DFT results

At the ωB97X-D3(BJ) level, the gas-phase protolysis Si(CH3)3(N(CH3)2) + CH3SH → Si(CH3)2(N(CH3)2)(SCH3) + CH4 shows a Si-S distance (new bond in the first product) of 2.14 Å, a Si-S Mayer bond order (new bond in the first product) of 1.11, a Hirshfeld charge on the Si in the first product of 0.37 e, a H-C distance (new bond in the second product) of 1.10 Å and a H-C Mayer bond order (new bond in the second product) of 1.00.